Computed values

r2SCAN+rVV10 gives a freestanding (100)-oriented film of GeO2 in the α-PbO2 structure (Pbcn, 6 cation layers thick) (indexed on a 4.3 × 5.3 × 4.8 Å cell, with 3 H2O taken up on each face per 25 Å² cell) (remark: not checked against measurements; some molecules are loosely bound and turn easily; sensitive to the arrangement of H) a mean Bader charge of H2O bound to no cations (at the face with the higher vacuum level) of 0.03 e.

r2SCAN+rVV10 gives a free-standing (010) film of 6 cation layers cut from polar orthorhombic (Pca21) ZrO2 (polar axis c, with 4 H2O taken up on each face per 27 Å² cell) (remark: not checked against measurements) a mean Bader charge of H2O bound to no cations (at the surface) of 0.00 e.